The (100) face of nickel disulphide (NiS2) in Pnnm (9.0 Å film) was studied in SOGGA, where its work function equals 5.1 eV. Within r2SCAN, TiCoSi(010) in P21/m (5.5 Å film) is found to have a work function of 4.5 eV. Rh3Cu(100) in I4/mmm (7.5 Å film) was studied in r2SCAN, where its work function equals 5.0 eV. Within HSE06, bismuth incorporated on the selenium sublattice (Bi_Se) (next to 1 Sn and 2 Ta) in a sheet of TaSnSSe3 (16.7% Bi) (remark: doubtful) is found to have a work function of 5.1 eV. MgSc3In2(10-10) in P-3m1 (12.9 Å film) was studied in HISS, where its work function equals 3.6 eV. The (110) surface of TaCo4Al5 in P4/mmm (6.0 Å film) was studied in r2SCAN, where its work function equals 4.7 eV. LaSc2Ni(110) in P4/mmm (11.4 Å film) was studied in mBEEF, where its work function equals 3.2 eV. A (100)-oriented slab of YNi2Zn4 (about 10 Å thick (on the ordered crystal's own axes), with Ag for the outermost Zn) was studied in r2SCAN, where its work function equals 4.2 eV.